Simulation summary

Q: What does HSE06-D3(BJ)//r²SCAN+rVV10 give for the reaction CCTBA → Co2(CO)5(C6H10)* + CO (CCTBA = dicobalt hexacarbonyl tert-butylacetylene) at a full inhibitor layer of (dimethylamino)trimethylsilane (bound by SiMe3(NMe2) + H* → SiC3H9* + C2H7N; 0.7 per nm²) on methylated amorphous SiO2 as a model for SiOCH, with 2.8 Si–CH3 nm⁻² and 1.4 OH nm⁻² (lateral cell area: 1.45 nm²) (remark: not checked against measurements; its electronic state is in doubt; one patch of a glass that a learned potential made; the slab may have a lower form)?
A: The transition-state energy (relative to the separated reactants) is 1.35 eV, the activation barrier (from the adsorbed state) is 2.19 eV and the shift of the transition-state energy by the inhibitor (inhibited less uninhibited surface, each at its best site) is 0.85 eV.

Q: What does rev-vdW-DF2//r²SCAN+rVV10 give for the reaction O-[C8H11O2Si]* + MoCl5 → O-MoCl4* + [C8H11O2Si]Cl at a full inhibitor layer of trimethoxy(phenyl)silane (bound by SiPh(OMe)3 + H* → SiC8H11O2* + CH4O; 1.8 per nm²), less one molecule per cell, on amorphous Al2O3 with 7.2 OH per nm² (1.11 nm² cell) (remark: not checked against measurements; an unconfirmed saddle; one patch of a glass that a learned potential made; the slab has a lower form)?
A: The transition-state energy (relative to the separated reactants) is -0.23 eV and the activation barrier (from the adsorbed state) is 1.22 eV.

Task: estimate the optB88-vdW//r²SCAN+rVV10 result for the reaction [C4H9S]* + MoO2Cl2 → Cl* + [C4H9S]MoO2Cl at a full inhibitor layer of butanethiol (bound by BuSH + OH* → C4H9S* + H2O; 5.8 per nm²) on hydroxylated hexagonal La2O3(0001), with 10.0 OH per nm² (1.20 nm² cell) (remark: not checked against measurements; from a constrained structure, not a true saddle; the constraint may raise the top; the slab has a lower form; the surface has many forms, and lower ones may exist).
Answer: transition-state energy (relative to the separated reactants) 1.08 eV and activation barrier (from the adsorbed state) 1.46 eV

Q: What does r²SCAN+rVV10 give for the reaction [C6H6O3P]* + Ru(tmm)(CO)3 → [C6H6O3P]Ru(tmm)(CO)2* + CO (Ru(tmm)(CO)3 = tricarbonyl(trimethylenemethane)ruthenium) at a full inhibitor layer of phenylphosphonic acid (bound by PhPO3H2 → PC6H6O3* + ½ H2; 4.5 per nm²) on clean TiN(100) surface (lateral cell area: 1.78 nm²) (remark: not checked against measurements; from a constrained structure, not a true saddle)?
A: The transition-state energy (relative to the separated reactants) is 5.25 eV.

Q: What does r²SCAN+rVV10 give for the reaction O-H* + Ru(EtCp)2 → O-Ru(EtCp)* + EtCpH (Ru(EtCp)2 = bis(ethylcyclopentadienyl)ruthenium) at a full inhibitor layer of (dimethylamino)trimethylsilane (bound by SiMe3(NMe2) + H* → SiC3H9* + C2H7N; 2.5 per nm²) on amorphous Si2N2O functionalized with NH2 at 1.7/nm², OH at 3.4/nm² and NH at 3.4/nm² (lateral cell area: 1.18 nm²) (remark: not checked against measurements; from a constrained structure, not a true saddle; its edge-sharing tetrahedra may be unusually reactive; one patch of a glass that a learned potential made; the slab has a lower form)?
A: The transition-state energy (relative to the separated reactants) is 4.19 eV, the activation barrier (from the adsorbed state) is 4.86 eV and the shift of the transition-state energy by the inhibitor (inhibited less uninhibited surface, each at its best site) is 3.01 eV.

Task: estimate the r²SCAN+rVV10 result for the reaction [C4H9S]* + MoO2Cl2 → Cl* + [C4H9S]MoO2Cl at a full inhibitor layer of butanethiol (bound by BuSH → C4H9S* + ½ H2; 6.1 per nm²), less one molecule per cell, on bare tungsten(110) (lateral cell area: 1.48 nm²) (remark: not checked against measurements; the reference layer relaxed to a lower form; the top may be a constrained point on the way into the layer).
Answer: transition-state energy (relative to the separated reactants) -0.52 eV

Q: What does r²SCAN+rVV10 give for the reaction HfCl4 → HfCl3* + Cl* at a full inhibitor layer of FC6H4NH2 (bound by FC6H4NH2 + OH* → C6H5NF* + H2O; 3.3 per nm²) on a-HfO2 slab with 6.7 surface OH per nm² (lateral cell area: 1.19 nm²) (remark: not checked against measurements; one patch of a glass that a learned potential made; the top may be a constrained point on the way into the layer; the top of the way in, as none of the reaction's own was located)?
A: The transition-state energy (relative to the separated reactants) is 0.13 eV and the shift of the transition-state energy by the inhibitor (inhibited less uninhibited surface, each at its best site) is 2.41 eV.

Task: estimate the ωB97M-V//r²SCAN+rVV10 result for the reaction N-[C6H12BO2]* + Hf(NMe2)4 → N-Hf(NMe2)3* + [C6H12BO2]NMe2 (Hf(NMe2)4 = tetrakis(dimethylamido)hafnium) at a full inhibitor layer of pinacolborane (bound by HBpin + H* → BC6H12O2* + H2; 1.7 per nm²), less one molecule per cell, on a-Si3N4 with 4.3 NH2/nm² and 4.3 NH/nm² (lateral cell area: 1.16 nm²) (remark: not checked against measurements; its edge-sharing tetrahedra may be unusually reactive; one patch of a glass that a learned potential made; the slab has a lower form).
Answer: transition-state energy (relative to the separated reactants) 0.82 eV, reaction energy (from the separated reactants to the adsorbed products) 0.05 eV and reaction energy (from the separated reactants to the separated products) -0.65 eV

Q: What does r²SCAN+rVV10 give for the reaction MoCl5 → MoCl4* + Cl* at a full inhibitor layer of (dimethylamino)trimethylsilane (bound by SiMe3(NMe2) + H* → SiC3H9* + C2H7N; 2.7 per nm²), less one molecule per cell, on native oxide of molybdenum, modeled as amorphous MoO3 with 4.1 OH per nm² (lateral cell area: 1.46 nm²) (remark: not checked against measurements; a structure isn't fully relaxed; a surface atom is drawn up, over an unknown barrier; from a constrained structure, not a true saddle; one patch of a glass that a learned potential made)?
A: The transition-state energy (relative to the separated reactants) is 0.11 eV, the activation barrier (from the adsorbed state) is 1.30 eV and the shift of the transition-state energy by the inhibitor (inhibited less uninhibited surface, each at its best site) is 0.88 eV.

Task: estimate the optB88-vdW//r²SCAN+rVV10 result for the reaction [C12H28NSi]* + HfCl4 → Cl* + [C12H28NSi]HfCl3* at a full inhibitor layer of (dimethylamino)dimethyl(octyl)silane (bound by SiMe2(nOct)(NMe2) → SiC12H28N* + ½ H2; 1.9 per nm²) on bare ruthenium(0001) (lateral cell area: 1.57 nm²) (remark: not checked against measurements; an unconfirmed saddle).
Answer: transition-state energy (relative to the separated reactants) 0.25 eV and activation barrier (from the adsorbed state) 1.17 eV

Task: estimate the r²SCAN+rVV10 result for the reaction Si-H* + MoCl5 → Si-Cl* + MoHCl4 at a full inhibitor layer of (dimethylamino)trimethylsilane (bound by SiMe3(NMe2) + H* → SiC3H9* + C2H7N; 3.4 per nm²) on Si(100)(2×1) saturated with one OH/H pair per dimer (all OH on one side of the row) (lateral cell area: 1.18 nm²) (remark: not checked against measurements; from a constrained structure, not a true saddle).
Answer: transition-state energy (relative to the separated reactants) 3.25 eV, activation barrier (from the adsorbed state) 3.91 eV and shift of the transition-state energy by the inhibitor (inhibited less uninhibited surface, each at its best site) 3.66 eV

Task: estimate the optB88-vdW//r²SCAN+rVV10 result for the reaction Ge-H* + MoO2Cl2 → Ge-(MoO2Cl2·H)* on Si0.5Ge0.5(100) carrying OH on the Si and H on the Ge of each dimer, alternately on either side of the row (lateral cell area: 1.22 nm²) (remark: r2SCAN+rVV10 missed its lab check on barriers; one random arrangement of the alloy).
Answer: transition-state energy (relative to the separated reactants) -0.25 eV

Task: estimate the RPBE//r²SCAN+rVV10 result for the reaction Mo(PhEt)2 → Mo(PhEt)* + PhEt* (Mo(PhEt)2 = bis(ethylbenzene)molybdenum) on bare copper(111) (lateral cell area: 1.48 nm²) (remark: r2SCAN+rVV10 missed its lab check on barriers; a structure isn't fully relaxed; the path was followed in a higher electronic state; the saddle covers only part of the step).
Answer: transition-state energy (relative to the separated reactants) 2.47 eV

Q: What does r²SCAN+rVV10 give for the reaction O-H* + Ru(dmbd)(CO)3 → O-Ru(CO)3(dmbd·H)* (Ru(dmbd)(CO)3 = tricarbonyl(2,3-dimethylbutadiene)ruthenium) on hydroxylated (0001) face of hexagonal wurtzite ZnO with OH in bridging positions at 5.6 groups per nm² (lateral cell area: 1.08 nm²) (remark: this method missed its lab check on barriers; a lower path may exist; the polar slab has an unscreened field)?
A: The transition-state energy (relative to the separated reactants) is 0.83 eV.

Task: estimate the HSE06-D3(BJ)//r²SCAN+rVV10 result for the reaction Ru(acac)2(CO)2 → RuC12H14O6* (in which the surface's O-H bond parts; Ru(acac)2(CO)2 = bis(acetylacetonato)dicarbonylruthenium) on wurtzite CoO(0001) with 5.7 bridging OH per nm² (a model of cobalt's native oxide) (1.40 nm² cell) (remark: r2SCAN+rVV10 missed its lab check on barriers).
Answer: transition-state energy (relative to the separated reactants) 0.00 eV

Q: What does rev-vdW-DF2//r²SCAN+rVV10 give for the reaction [C6H5N]H* + Al(iBu)3 → [C6H5N]Al(iBu)2* + isobutane (Al(iBu)3 = triisobutylaluminium) at a full inhibitor layer of aniline (bound by aniline → C6H6N* + ½ H2; 2.6 per nm²) on bare molybdenum(110) (lateral cell area: 1.54 nm²) (remark: not checked against measurements)?
A: The transition-state energy (relative to the separated reactants) is 0.14 eV, the activation barrier (from the adsorbed state) is 1.14 eV, the reaction energy (from the separated reactants to the adsorbed products) is -1.61 eV and the reaction energy (from the separated reactants to the separated products) is -1.23 eV.